Simulation summary

r²SCAN+rVV10 run on NaPuH₂Br₈ in No. 2 finished: average Bader volume of Na = 9.3 Å^3, average Bader volume of Pu = 18.0 Å^3, average Bader volume of H = 5.5 Å^3, average Bader volume of Br = 39.0 Å^3
r2SCAN run on PdPt₂Ag in No. 123 finished: average Bader volume of Pd = 14.5 Å^3, average Bader volume of Pt = 16.9 Å^3, average Bader volume of Ag = 13.8 Å^3
r2SCAN run on Ba₂LaF₈ in No. 139 finished: average Bader volume of Ba = 22.1 Å^3, average Bader volume of La = 17.5 Å^3, average Bader volume of F = 13.5 Å^3
r2SCAN run on LaNiRhGaSn in No. 129 finished: average Bader volume of La = 22.1 Å^3, average Bader volume of Ni = 16.3 Å^3, average Bader volume of Rh = 22.6 Å^3, average Bader volume of Ga = 15.4 Å^3, average Bader volume of Sn = 22.6 Å^3
r2SCAN run on Y₆MgSi₂Se₁₄ in No. 143 finished: average Bader volume of Y = 15.5 Å^3, average Bader volume of Mg = 5.7 Å^3, average Bader volume of Si = 7.8 Å^3, average Bader volume of Se = 31.3 Å^3
r²SCAN+U+rVV10 run on RaMnI₄ in No. 141 finished: average Bader volume of Ra = 33.1 Å^3, average Bader volume of Mn = 16.3 Å^3, average Bader volume of I = 55.5 Å^3
r2SCAN run on LiBa₂TcN₄ in No. 11 finished: average Bader volume of Li = 3.4 Å^3, average Bader volume of Ba = 24.9 Å^3, average Bader volume of Tc = 11.7 Å^3, average Bader volume of N = 18.0 Å^3
r2SCAN run on Eu(SeO₃)Cl in No. 62 finished: average Bader volume of Eu = 15.6 Å^3, average Bader volume of Se = 16.6 Å^3, average Bader volume of Cl = 34.6 Å^3, average Bader volume of O = 16.5 Å^3
r2SCAN run on Ti₄Mn₃Au in No. 123 finished: average Bader volume of Ti = 10.5 Å^3, average Bader volume of Mn = 17.1 Å^3, average Bader volume of Au = 22.4 Å^3
r²SCAN+rVV10 run on MnH₂Se₂ in No. 12 finished: average Bader volume of Mn = 10.0 Å^3, average Bader volume of H = 10.3 Å^3, average Bader volume of Se = 29.9 Å^3
r2SCAN run on Y₄Au₂In₅ in No. 10 finished: average Bader volume of Y = 16.8 Å^3, average Bader volume of Au = 27.5 Å^3, average Bader volume of In = 30.4 Å^3
r2SCAN run on Cs₃Hg₂CdF₉ in No. 164 finished: average Bader volume of Cs = 32.9 Å^3, average Bader volume of Hg = 17.5 Å^3, average Bader volume of Cd = 13.9 Å^3, average Bader volume of F = 15.0 Å^3
r2SCAN run on V₄FePt₅ in No. 123 finished: average Bader volume of V = 9.7 Å^3, average Bader volume of Fe = 10.4 Å^3, average Bader volume of Pt = 18.1 Å^3
r²SCAN+rVV10 run on C13H16N4O4S in P-1 finished: average Bader volume of C = 9.2 Å^3, average Bader volume of H = 5.2 Å^3, average Bader volume of O = 17.2 Å^3, average Bader volume of N = 11.8 Å^3, average Bader volume of S = 33.3 Å^3
r²SCAN+U run on NaUO₂Br₂ in No. 38 finished: average Bader volume of Na = 10.8 Å^3, average Bader volume of U = 17.0 Å^3, average Bader volume of O = 17.6 Å^3, average Bader volume of Br = 42.4 Å^3
r2SCAN run on In₂Ga₄Bi in No. 10 finished: average Bader volume of In = 25.9 Å^3, average Bader volume of Ga = 19.9 Å^3, average Bader volume of Bi = 31.5 Å^3
r2SCAN run on La₇Pt₂S₂ in No. 44 finished: average Bader volume of La = 27.0 Å^3, average Bader volume of Pt = 33.9 Å^3, average Bader volume of S = 28.4 Å^3
r2SCAN run on CoSn₄ in No. 68 finished: average Bader volume of Co = 14.6 Å^3, average Bader volume of Sn = 24.3 Å^3
r2SCAN run on Sr₃Pt₂Si₄ in No. 12 finished: average Bader volume of Sr = 19.1 Å^3, average Bader volume of Pt = 31.9 Å^3, average Bader volume of Si = 22.0 Å^3
r²SCAN+rVV10 run on FeC3O3Se in P-1 finished: average Bader volume of Fe = 10.0 Å^3, average Bader volume of C = 10.3 Å^3, average Bader volume of O = 19.1 Å^3, average Bader volume of Se = 31.2 Å^3
r2SCAN run on La2Ni3AuAs4 in P-4m2 finished: average Bader volume of La = 20.7 Å^3, average Bader volume of Ni = 13.4 Å^3, average Bader volume of Au = 20.6 Å^3, average Bader volume of As = 19.6 Å^3
r²SCAN+U run on Ac₂FeSnO₆ in No. 14 finished: average Bader volume of Fe = 9.3 Å^3, average Bader volume of Ac = 20.7 Å^3, average Bader volume of Sn = 9.6 Å^3, average Bader volume of O = 13.2 Å^3
r2SCAN run on Y₂NiRh₄P₃ in No. 115 finished: average Bader volume of Y = 14.3 Å^3, average Bader volume of Ni = 12.1 Å^3, average Bader volume of Rh = 17.4 Å^3, average Bader volume of P = 15.8 Å^3
r²SCAN+U run on TiF3 in C2/c finished: average Bader volume of Ti = 8.0 Å^3, average Bader volume of F = 15.4 Å^3